Simulation summary

- Zr5AgPb3 (P63/mcm), r2SCAN structure: PBEsol + Boltzmann transport with a constant relaxation time (remark: the same calculation in r2SCAN missed its lab check on Hall coefficients for a constant mean free path; the mean Hall coefficient's sign depends on the scattering that is assumed; so anisotropic that a polycrystal's value can lie far from the mean) ordinary weak-field Hall coefficient at 295 K (negative if electron-like) (field along a) -4.60 ×10⁻¹⁰ m³/C, ordinary weak-field Hall coefficient at 295 K (negative if electron-like) (field along c) 10.4 ×10⁻¹⁰ m³/C, ordinary weak-field Hall coefficient at 295 K (negative if electron-like) (averaged over directions) 0.386 ×10⁻¹⁰ m³/C
- Zr₅Pt₃ (P6₃/mcm, #193), r2SCAN structure: r2SCAN + Boltzmann transport with a constant mean free path (remark: this method missed its lab check; may not be converged; so anisotropic that a polycrystal's value can lie far from the mean) ordinary weak-field Hall coefficient at 295 K (negative if electron-like) (field along a) 1.16 ×10⁻¹⁰ m³/C, ordinary weak-field Hall coefficient at 295 K (negative if electron-like) (field along c) 7.90 ×10⁻¹⁰ m³/C, ordinary weak-field Hall coefficient at 295 K (negative if electron-like) (averaged over directions) 3.41 ×10⁻¹⁰ m³/C